First-principles data

At the DFT-PBEsol level, Pd2SiS6 (space group C2/m) shows an electron effective mass m* of 0.78 m_e.

At the DFT-r2SCAN level, CuAg6 (space group R-3) shows a calculated band gap of 0.0 eV.

At the GW (G₀W₀@HSE06) level, ordered SnSe0.5Te0.5 (space group Pmn21) shows a calculated band gap of 0.8 eV.

According to MEAM (force field), CoFeMn2 (space group Imm2) has a B_0 of 167 GPa.

At the PET-OMat-S (machine-learned potential) level, LiSc2Mg2 (space group I4/mmm) shows a B_0 of 39 GPa.

According to DFT-r2SCAN, AlScZn4O7 (space group P63/mmc) has an electron effective mass m* of 0.32 m_e.

According to DFT-PBEsol, SbAsTe3 (space group P1) has a formation enthalpy of 0.0 eV/atom.

According to DFT-r2SCAN, Au2KCsCl8 (space group C2) (under +1.5% shear between [010] and [001]) has a calculated E_g^dir of 2.208 eV.

At the DFT-PBEsol level, ZrTi5VN7 (space group R3m) shows a ρ_calc of 5.978 g/cm³, a mean NN distance of 2.106 Å, a length of lattice vector a of 2.998 Å, a c-axis lattice parameter of 51.33 Å and a mean distance d_avg of the 6 nearest atoms from the V site of 2.072 Å.

According to CHGNet 0.3.0+D3(BJ) (machine-learned potential), magnesium metaphosphate (MgP2O6) (space group C2/m) has a lowest optical phonon frequency at Γ (imaginary shown as negative) of -396.0 cm⁻¹.

According to PET-OMat-S (machine-learned potential), GaB4P5 (space group R3m) (ε_biax = -0.5% in the (0001) plane) has a cell volume per atom of 13 Å3/atom.

According to DFT-PBEsol, SnCuSb (space group F-43m) has a polycrystalline longitudinal elastic wave velocity v_l of 3.573 km/s, a transverse wave speed c_T in a polycrystalline solid of 1.451 km/s and a θ_D^el of 173.2 K.

At the DFT-PBEsol level, CaNiSi2 (space group P63/mmc) shows an average DOS within approximately ±0.2 eV of the Fermi level of 0.322 states/eV per atom.

According to DFT-HSE06, AgBGeS4 (space group I-4) has a calculated E_g^dir of 3.319 eV.

According to rVV10, Pt3MoS8 (space group C2/m) (remark: not the ground state) has a formation enthalpy of -0.5 eV/atom.

At the DFT-HSE06 level, PbTaY (space group P4/nmm) shows an elastic stiffness c33 of 182.2 GPa, an elastic stiffness c44 of 46.97 GPa and a Poisson's ratio from the Hill-averaged bulk and shear moduli of 0.312.

At the DFT-r2SCAN level, MgFe2Pd9 (space group I4/mmm) shows a formation enthalpy of -0.3 eV/atom.

According to DFT-HSE06, Be4CsSb3 (space group P4/mmm) (remark: doubtful) has a calculated band gap of 0.2 eV.

At the rMS-RPBEl level, ScLaP2 (space group R-3m) (lattice parameters set to LaYP2 values) shows an average DOS within approximately ±0.2 eV of the Fermi level of 0.069 states/eV per atom.

At the PBEsol+D4 level, AuCs2H5 (space group I4mm) (ε_biax = -2% in the (001) plane) shows a direction-averaged hole mass m_h (harmonic mean) of 1.120 m_e, a strain energy E_s of 0.895 meV atom⁻¹ and an average in-plane normal stress (+ tensile, − compressive) of -0.340 GPa.

According to rev-vdW-DF2, Ga2ZnSiO6 (space group P-6m2) (at 2 GPa) has a cell volume per atom of 10 Å3/atom.

At the SG4 level, AlIn2BN4 (space group R3m) shows a calculated band gap of 0.5 eV.

According to r2SCAN+D3(BJ), Sn3S2Te4 (space group P3m1) has a ρ_calc of 5.884 g/cm³, a mean NN distance of 2.808 Å, a length of lattice vector a of 3.963 Å, a c-axis lattice parameter of 19.31 Å and an average first-shell bond length around the Sn site of 2.800 Å.

At the GLLB-SC level, TiZrSrBaO6 (space group F-43m) (remark: doubtful) shows a direction-averaged hole mass m_h (harmonic mean) of 1.417 m_e.